HSE06 run on Sc2TeSe2 (Fddd), carriers: holes finished: minimum effective mass of holes over all directions at the HSE06 level = 0.18 m₀, maximum effective mass of holes over all directions with the HSE06 hybrid functional = 0.59 m₀, assured m*_DOS,h (HSE06) = 0.32 m₀, Nv*K* for holes (HSE06) = 1.1, assured hole complexity factor calculated with the HSE06 hybrid functional = 1.1, min[E_VB1(k) − E_VB2(k)] for the top two valence bands near the VBM (HSE06) = 0.32 eV
HSE06 run on Ga4Al2O9 (P-3c1), carriers: holes finished: minimum effective mass of holes over all directions at the HSE06 level = 2.15 m₀, maximum effective mass of holes over all directions with the HSE06 hybrid functional = 2.22 m₀, assured m*_DOS,h (HSE06) = 3.13 m₀, Nv*K* for holes (HSE06) = 5.2, assured hole complexity factor calculated with the HSE06 hybrid functional = 2.0, min[E_VB1(k) − E_VB2(k)] for the top two valence bands near the VBM (HSE06) = 0.02 eV
HSE06 run on CdBe4Te5 (I-4), carriers: holes finished: minimum effective mass of holes over all directions at the HSE06 level = 0.44 m₀, maximum effective mass of holes over all directions with the HSE06 hybrid functional = 0.45 m₀, assured m*_DOS,h (HSE06) = 0.68 m₀, Nv*K* for holes (HSE06) = 1.9, assured hole complexity factor calculated with the HSE06 hybrid functional = 1.9, min[E_VB1(k) − E_VB2(k)] for the top two valence bands near the VBM (HSE06) = 0.01 eV
HSE06 run on SrSn3Se4 (R-3m), carriers: holes finished: minimum effective mass of holes over all directions at the HSE06 level = 0.15 m₀, maximum effective mass of holes over all directions with the HSE06 hybrid functional = 0.25 m₀, assured m*_DOS,h (HSE06) = 0.16 m₀, Nv*K* for holes (HSE06) = 0.9, assured hole complexity factor calculated with the HSE06 hybrid functional = 0.9, min[E_VB1(k) − E_VB2(k)] for the top two valence bands near the VBM (HSE06) = 1.17 eV